Crystal; Symmetry; Theory; Result
Al₂TaO₅F; C2/m; DFT-HSE06; computed minimum direct energy gap 5.91 eV
KLiBeF₄; P6₃; r2SCAN0; "computed minimum direct energy gap 10.54 eV; volumetric mass density 2.36 g/cm^3; energy relative to the most stable decomposition products -1 meV atom⁻¹"